DFT results

Within PW91, Ba3N (P63/mcm) (+1% uniaxial strain along [0001]) is found to have a D(E) averaged from about 0.2 eV below to about 0.2 eV above EF of 0.782 states/eV per atom. CNbW (P3m1) was studied in DFT (PBE), where its D(E) averaged from about 0.2 eV below to about 0.2 eV above EF equals 0.359 states/eV per atom and its avg. Fermi velocity vF equals 6.323 10⁵ m/s. vacancy-ordered double perovskite Cl₆Rb₂Ti was studied in r2SCAN meta-GGA, where its G_VRH equals 8.35 GPa, its modulus of elasticity (Hill average) equals 21.24 GPa, its c11 equals 23.20 GPa, its c12 equals 11.68 GPa and its c44 equals 10.71 GPa. Within DFT (PBEsol), CsKSe₂Zn (P-4m2) (remark: without LO-TO splitting) is found to have a highest optical phonon frequency at Γ of 165 cm^-1. Within DFT (PBE), C₂SiTi (P6₃mc) is found to have a ΔEf of -0.13 eV/atom. LuO₄Ta (P-4m2) (pressurized to 6 GPa) was studied in DFT (PBEsol), where its cell length a equals 3.502 angstrom, its volumetric mass density equals 11.03 g/cm3, its minimum distance from O to its nearest neighbors equals 2.011 angstrom and its ΔV/V0 equals -2.795 %. Experimentally, LuO4Ta (phase not stated) at ambient pressure has a density of 9.75 g/cm³. Mo4Se7Te (Pm) was studied in HSEsol, where its calculated minimum direct energy gap equals 1.457 eV. O₄VZr (P-4m2) was studied in vdW-DF-cx, where its net magnetization equals 0.17 μB per atom. Within DFT-LDA, Bi₂O₆PbSn (R3) (-1% (10-10) biaxial strain) (remark: doubtful: the k-points may have missed a band edge, or a crossing of bands) is found to have an electron band mass of 0.97 mₑ. C₂PbSi (P-4m2) was studied in DFT-LDA, where its V/N equals 13.4 A^3/atom. Bi₂Ge₂Te₅ (R3m) (uniaxial [1-100] strain of -1.5%) was studied in DFT-LDA, where its V/N equals 30.1 A^3/atom. ReRu₂Si (Fm-3m) was studied in r2SCAN meta-GGA (remark: doubtful), where its V/N equals 13.9 A^3/atom.